Calculated properties

Within GGA-PBEsol, CoFe (Cmmm) is found to have a formation energy per atom of 0.00 eV per atom.
Within LDA, Ga6PAs5 (P3m1) (remark: doubtful: it includes the strain energy of another functional's geometry) is found to have a formation energy per atom of -0.33 eV per atom.
Within AM05, Cu2NbSbO6 (R-3) (remark: doubtful: it includes the strain energy of another functional's geometry) is found to have a formation energy per atom of -1.34 eV per atom.
Within PBE+U, Eu3Ru2Ge3 (Cmcm) is found to have a formation energy per atom of -0.45 eV per atom.
Within GGA-PBEsol, V3Mn3Si2 (Pm) is found to have a formation energy per atom of -0.48 eV per atom.
Within GGA-PBEsol, ZrTlAlAs2 (P-4m2) is found to have a formation energy per atom of -0.21 eV per atom.
chromium nitride (CrN) (P6_3/mmc) was studied in r²SCAN, where its formation energy per atom equals -0.50 eV per atom. When CrN (Fm-3m) is measured, the formation enthalpy is -0.646 eV/atom (298 K).
Cu3Ag3Sn2 (Pm) was studied in PBE+D3 (remark: doubtful: it includes the strain energy of another functional's geometry), where its formation energy per atom equals 0.07 eV per atom.